First-principles data

According to DFT (r2SCAN), NiPd2Zn (space group Fm-3m) has a maximum local magnetic moment of 0.90 μ_B, a magnetic polarization J of 0.20 T, an absolute spin polarisation at the Fermi level of 77 % and an energy gain of the FM state over the most stable alternative spin configuration of 13 meV per magnetic atom. At the DFT (r2SCAN) level, Ti5Fe2AlC5 (space group P4/mmm) shows a maximum local magnetic moment of 2.18 μ_B, a magnetic polarization J of 0.00 T, an absolute spin polarisation at the Fermi level of 0.00 % and an energy gain of the FM state over the most stable alternative spin configuration of -16 meV per magnetic atom. At the DFT (r2SCAN) level, Ti7Ge (space group P-6m2) shows a maximum local magnetic moment of 0.63 μ_B, a magnetic polarization J of 0.01 T and an absolute spin polarisation at the Fermi level of 4 %. According to DFT (r2SCAN), FePdPt (space group I4mm) has a maximum local magnetic moment of 3.35 μ_B, a magnetic polarization J of 1.06 T, an absolute spin polarisation at the Fermi level of 49 % and an energy gain of the FM state over the most stable alternative spin configuration of 20 meV per magnetic atom. According to DFT (r2SCAN), LiMnPo2 (space group Pnnm) has a maximum local magnetic moment of 4.24 μ_B, a magnetic polarization J of 0.44 T, an absolute spin polarisation at the Fermi level of 88 % and an energy gain of the FM state over the most stable alternative spin configuration of 87 meV per magnetic atom. According to r²SCAN+rVV10, MoBr3 (space group P-62m) has a maximum local magnetic moment of 1.88 μ_B, a magnetic polarization J of 0.00 T and an energy gain of the FM state over the most stable alternative spin configuration of -119.3 meV per magnetic atom. According to DFT (r2SCAN), Cu3ZrO5 (space group P2/c) has a maximum local magnetic moment of 0.61 μ_B, a magnetic polarization J of 0.00 T and an energy gain of the FM state over the most stable alternative spin configuration of -44 meV per magnetic atom. According to DFT (r2SCAN), LaFe4Si2 (space group I4/mcm) has a maximum local magnetic moment of 2.47 μ_B, a magnetic polarization J of 1.05 T, an absolute spin polarisation at the Fermi level of 17 % and an energy gain of the FM state over the most stable alternative spin configuration of 12 meV per magnetic atom.